DFT results

HSE06-D3(BJ)//r²SCAN+rVV10 run on Si(100)-(2×1):H with one H on each dimer atom, etch step (*Si)2(*SiH)Si(OH) + H2O(g) → (*Si)2Si(OH)2 + *SiH2 (H2O breaking the Si-Si dimer bond), 1.18 nm² slab cell (remark: not checked against measurements) finished: ΔE_ads before reaction (negative if bound) = -0.43 eV, reaction energy ΔE_r from the isolated reactants to the product = -0.98 eV
ωB97M-V//r²SCAN+rVV10 with a CCSD(T) cluster correction run on amorphous SiO2 with an OH coverage of 4.1 nm⁻², etch step (*O)2SiF(OH) + H2O(g) → (*O)SiF(OH)2 + *OH (H2O breaking the Si-O back bond), starting geometry around one Si atom: Si-F bond of 1.59 Å, Si-O bonds of 1.59, 1.61 and 1.63 Å, in a cell of 1.45 nm² (remark: not checked against measurements; one patch of a glass that a learned potential made; one site of one small amorphous model; the reference surface relaxed to a lower form; the surface is metastable, as it has a lower form) finished: ΔE_ads before reaction (negative if bound) = -0.75 eV, reaction energy ΔE_r from the isolated reactants to the product = -0.08 eV